Computed values

| Formula | Case | Method | Remark | Mean Ce–X distance (X = bonded atom) [Å] | CN_eff(Ce) | Mean Ti–X distance (X = bonded atom) [Å] | CN_eff(Ti) |
|---|---|---|---|---|---|---|---|
| anatase TiO2 with 3 Ce for Ti in 8 formula units | one quasi-random cell, stress-free, space group P1 | r2SCAN+rVV10 | not checked against measurements; the anatase cell is probably only metastable; the anatase cell is partly reconstructed; functionals give different forms of the anatase cell | 2.319 | 7 | 1.906 | 4.9 |